Calculated properties

PBEsol predicts that SrGeH6 (R-3m) has an energy of formation of -0.08 eV/atom.
PET-MAD-S 1.6+D3(BJ) (machine-learned potential) predicts that Si$_{2}$SSe$_{3}$ (C2/m, no. 12) (C2/m order with 50% unlike pairs) has an energy of formation of -0.58 eV/atom.
PET-OMAD-S (machine-learned potential) predicts that Pd$_{8}$PtCa$_{3}$ (R$\bar{3}$m, no. 166) has an energy of formation of -0.56 eV/atom.
MACE-MPA-0 (machine-learned potential) gives CdHgMg$_{2}$Se$_{4}$ (P3m1, no. 156) an energy of formation of -0.84 eV/atom.
r²SCAN+rVV10 predicts that Ti4Se3Te5 (Cm) has an energy of formation of -0.89 eV/atom.
MACE-MPA-0 (machine-learned potential) gives Ga$_{6}$InAs$_{3}$Sb$_{4}$ (R3m, no. 160) an energy of formation of -0.18 eV/atom.
PET-OMat-S (machine-learned potential) gives TiMo3Se2Te6 (P3m1) (remark: doubtful: it includes the strain energy of another functional's geometry) an energy of formation of -0.45 eV/atom.
OFR2 predicts that Nb2Pt2GeSi (Pmc21) (remark: doubtful: it includes the strain energy of another functional's geometry) has an energy of formation of -0.68 eV/atom.
BEEF-vdW predicts that AlY (Cmcm, no. 63) has an energy of formation of -0.42 eV/atom.
HSE06 gives InTiSc$_{2}$ (P4/mmm, no. 123) an energy of formation of -0.21 eV/atom.
MACE-MPA-0 (machine-learned potential) predicts that Bi$_{2}$Sr$_{4}$O (I4mm, no. 107) (remark: doubtful) has an energy of formation of -1.52 eV/atom.
r²SCAN+D3(BJ) gives Ga4AlN2As3 (R3m) (remark: doubtful: it includes the strain energy of another functional's geometry) an energy of formation of -0.31 eV/atom.